In the lab, unstrained SiC (phase not stated) shows a hole mass of 1 m_e.
Task: estimate the GFN1-xTB (tight binding) result for 21H-SiC in P3m1 (+2% biaxial strain in the (0001) plane).
Answer: hole mass (harmonic mean over directions) 0.880 m_e

Task: estimate the r²SCAN result for MgCd3Se3Te in P3m1.
Answer: hole mass (harmonic mean over directions) 0.328 m_e, shear modulus (Hill average) 15.06 GPa, Young's modulus (Hill average) 40.88 GPa, elastic constant C11 68.89 GPa and elastic constant C12 39.79 GPa

Q: What does r²SCAN give for Al7P6Sb in Cm (+1.5% uniaxial strain along [010])?
A: The hole mass (harmonic mean over directions) is 0.374 m_e, the energy relative to the unstrained cell is 1.883 meV/atom and the uniaxial stress, positive in tension is 1.869 GPa.

Q: What does r²SCAN give for InAl3P2SbAs in No. 8 ((100) in-plane biaxial strain of +1%)?
A: The hole mass (harmonic mean over directions) is 0.252 m_e, the energy relative to the unstrained cell is 2.360 meV/atom and the mean in-plane stress, positive in tension is 1.539 GPa.

Q: What does r2SCAN+rVV10+SOC give for ZrTeClI in No. 160?
A: The hole mass (harmonic mean over directions) is 0.778 m_e.

Q: What does rVV10 give for C10H12N2O4 in P-1?
A: The hole mass (harmonic mean over directions) is 1.868 m_e.

Q: What does SCAN+rVV10 give for Na2SnBr4 in No. 65 (remark: doubtful)?
A: The hole mass (harmonic mean over directions) is 1.187 m_e.

Q: What does TASK give for Al2B3P4As in No. 160?
A: The hole mass (harmonic mean over directions) is 0.382 m_e.

Task: estimate the r²SCAN result for MgGa2Se3Te in No. 5.
Answer: hole mass (harmonic mean over directions) 0.505 m_e and energy relative to the P1 order with 50% unlike pairs 8.430 meV/atom

Task: estimate the r²SCAN result for Li4Bi2Al2Se3S5 in P1 (on the lattice of Li4Tl2Al2Se3S5).
Answer: hole mass (harmonic mean over directions) 0.992 m_e

Q: What does PBEsol give for K2NiPbO4 in P2/m (remark: doubtful: the gap is so narrow that the bands may be inverted)?
A: The hole mass (harmonic mean over directions) is 1.681 m_e.

Task: estimate the LAK result for Al6AsP5 in No. 8 (+2% strain along [001], no Poisson relaxation).
Answer: hole mass (harmonic mean over directions) 0.375 m_e

Task: estimate the r²SCAN result for BeZn3TeS3 in No. 46.
Answer: hole mass (harmonic mean over directions) 0.347 m_e, median energy of the optical transitions 6.273 eV and energy relative to the R3m order 8.536 meV/atom

Q: What does HSE06+D3 give for C4H9NO3 in No. 19 (remark: doubtful)?
A: The hole mass (harmonic mean over directions) is 2.221 m_e.

Q: What does HSE06+D3 give for C20H16Br2 in P-1 (+0.75% biaxial strain in the (001) plane) (remark: doubtful)?
A: The hole mass (harmonic mean over directions) is 5.972 m_e.

Task: estimate the r²SCAN result for ZnSi2O5 in No. 15.
Answer: hole mass (harmonic mean over directions) 2.090 m_e

Task: estimate the PBEsol result for Cs3KPd2H4 in No. 38 (remark: doubtful).
Answer: hole mass (harmonic mean over directions) 0.974 m_e

Q: What does HLE17 give for MgZn3S2Se2 in No. 35?
A: The hole mass (harmonic mean over directions) is 0.531 m_e.

Q: What does TASK give for GaB2N2As in No. 42 (in the AlB2N2As lattice)?
A: The hole mass (harmonic mean over directions) is 0.787 m_e.

Task: estimate the LAK result for SrPb2SnTe3S in Pm (+2% uniaxial strain along [100]).
Answer: hole mass (harmonic mean over directions) 0.155 m_e

Q: What does LDA give for rutile tin(IV) oxide in No. 136?
A: The hole mass (harmonic mean over directions) is 1.373 m_e.

Q: What does PBEsol give for BaSeCl in No. 12 (in the BaSCl lattice) (remark: doubtful)?
A: The hole mass (harmonic mean over directions) is 1.285 m_e.

Q: What does HSE12 give for C6H3F3 in C2/c (at 6 GPa) (remark: doubtful)?
A: The hole mass (harmonic mean over directions) is 2.771 m_e.

Task: estimate the LDA result for SnWO5 in No. 5 (+1% [010] uniaxial strain).
Answer: hole mass (harmonic mean over directions) 3.038 m_e

Task: estimate the LDA result for C20H14N2 in No. 2 (pressure: 2 GPa).
Answer: hole mass (harmonic mean over directions) 2.672 m_e

Task: estimate the MGGAC result for LaScOSe2 in No. 129 (in the LaInOSe2 lattice).
Answer: hole mass (harmonic mean over directions) 0.709 m_e

Task: estimate the TASK result for Al6Se5S in P3m1 (at 1 GPa).
Answer: hole mass (harmonic mean over directions) 0.596 m_e

Task: estimate the HSE06+D3(BJ) result for C18H4Cl4As4S4 in No. 2 (-3% [001] uniaxial strain) (remark: doubtful).
Answer: hole mass (harmonic mean over directions) 2.341 m_e

Q: What does AM05 give for ScNaSnS4 in No. 74?
A: The hole mass (harmonic mean over directions) is 1.001 m_e.

Q: What does r²SCAN give for InSc4N5 in No. 87?
A: The hole mass (harmonic mean over directions) is 0.452 m_e, the shear modulus (Hill average) is 145.3 GPa, the Young's modulus (Hill average) is 352.9 GPa, the elastic constant C11 is 381.4 GPa and the elastic constant C12 is 111.7 GPa.

Task: estimate the PBEsol result for KAlSiO4 in No. 82 ((001) in-plane biaxial strain of -1.5%).
Answer: hole mass (harmonic mean over directions) 2.629 m_e, median energy of the optical transitions 12.42 eV, energy relative to the unstrained cell 2.342 meV/atom and mean in-plane stress, positive in tension -1.476 GPa

Task: estimate the r²SCAN result for Sr2GeO4 in Fddd (-0.8% uniaxial strain along [100]) (remark: doubtful).
Answer: hole mass (harmonic mean over directions) 1.839 m_e